Simulation summary

Task: estimate the PBEsol result for CsAgPtF6 in P312.
Answer: mean atomic volume 20.9 Å3/atom

Q: What does PBEsol give for Sn2CuIn in P4/mmm?
A: The lowest optical-branch frequency at the BZ center (negative for an imaginary mode) is -50.22 cm⁻¹.